* Nb₂CrC₃ (I4/mmm): r²SCAN largest atom-resolved magnetic moment 2.20 μ_B, magnetic polarization J 0.42 T, absolute value of the spin polarization at E_F 35 %, ferromagnetic stabilization energy relative to the lowest competing magnetic order 18.4 meV per magnetic atom
* BiNbSb₂Te₆ (P3̄m1): r2SCAN+rVV10 (remark: the magnetic order is undecided) largest atom-resolved magnetic moment 1.16 μ_B, magnetic polarization J 0.06 T, absolute value of the spin polarization at E_F 18 %, ferromagnetic stabilization energy relative to the lowest competing magnetic order 0.0 meV per magnetic atom
* Cs4MnFe3O8 (P1): HSE06 (remark: the magnetic order is undecided) largest atom-resolved magnetic moment 3.70 μ_B, magnetic polarization J 0.04 T, ferromagnetic stabilization energy relative to the lowest competing magnetic order -203 meV per magnetic atom
* Tm₂Cr₂O₇ (I4₁/a): r2SCAN+U (remark: 4f moments left out) largest atom-resolved magnetic moment 1.75 μ_B, magnetic polarization J 0.39 T, ferromagnetic stabilization energy relative to the lowest competing magnetic order 17 meV per magnetic atom